Computed values

* amorphous InGaZnO4, In atom (bonded to 6 O; 3.39 Å from the defect) at interstitial H (charge -1; as a hydroxyl; nearest metals Zn at 2.3 Å, Zn at 2.5 Å, Zn at 2.6 Å, In at 2.7 Å and Ga at 3.3 Å): r2SCAN meta-GGA (remark: such values missed their lab check, which had only other elements; a learned potential made the glass; it may ionize in a larger cell; metals trap two of the electrons, and in HSE06 such forms are almost never as stable as charge +1) ¹¹⁵In nuclear quadrupole coupling constant (C_Q) -106 MHz, quadrupolar asymmetry 0.35
* amorphous SiO2 with 4.1 OH/nm², reaction O-H* + Ru(acac)2(CO)2 → O-Ru(acac)(CO)2* + Hacac (Ru(acac)2(CO)2 = bis(acetylacetonato)dicarbonylruthenium) at a full inhibitor layer of acetic acid (bound by AcOH + OH* → C2H3O2* + H2O; 3.4 per nm²), 1.45 nm² supercell, gas pressure 10 Pa: transition-state theory on ωB97M-V//r2SCAN+rVV10 (remark: not checked against measurements; crowded by its periodic images; from a constrained structure, not a true saddle; one patch of a glass that a learned potential made; other bonds change too; the slab has a lower form; with estimated vibrations) log10(net TOF / s⁻¹) at 150 °C, without competing reactions -16.9, log10(net TOF / s⁻¹) at 250 °C, without competing reactions -14.5, log10(net TOF / s⁻¹) at 350 °C, without competing reactions -12.8
* bare Ru(0001), tetrakis(dimethylamido)hafnium adsorbed on a full inhibitor layer of methanesulfonic acid (bound by MeSO3H → CH3SO3* + ½ H2; 5.7 per nm²), 1.57 nm² cell: r2SCAN+rVV10 shortest intermolecular H···H contact (molecule to inhibitor) 2.20 angstrom, height of the precursor's Hf relative to the undisturbed layer's topmost non-H atom 3.8 angstrom, adsorbate net charge from Bader analysis 0.01 e
* a single Ag adatom on Si(111), with one H on each top Si atom, unreacted with the surface: rev-vdW-DF2 (remark: the same calculation in r2SCAN+rVV10 missed its lab check) binding energy relative to the free atom (positive = bound) 0.47 eV
* OH-terminated m-HfO2(-111) (terminal OH: 2.3 nm⁻², bridging OH: 2.3 nm⁻²), surface Hf atom (bonded to 6 O, and to S of the adsorbate; 1.8 Å below the adsorbate-free surface's top heavy atom) beside intact adsorbed PhSH, coverage 0.76 × 10¹⁴ cm⁻²: PBEsol ΔSCF on r2SCAN+rVV10 geometries (remark: its lab check passed, but had no case like this; less sure for a transition metal in a compound) Hf 4f7/2 core-level shift with respect to the substrate line 0.04 eV